First-principles data

Pt1 S2 Se2 Sn1 (C2/m, monoclinic), -1.6% strain applied along the [001] axis by r2SCAN+D3(BJ) => energy relative to the unstrained structure 2.445 meV atom⁻¹, uniaxial stress (+ tensile, − compressive) -2.067 GPa
Li1 S2 (P2_1/c, monoclinic) by DFT-HSE06 => theoretical density 1.927 g cm⁻³, average nearest-neighbor distance ⟨dNN⟩ 2.136 angstrom, lattice parameter a 5.927 angstrom, b 6.131 angstrom, unit-cell edge length c 8.748 angstrom, β angle of the conventional unit cell 129.6 °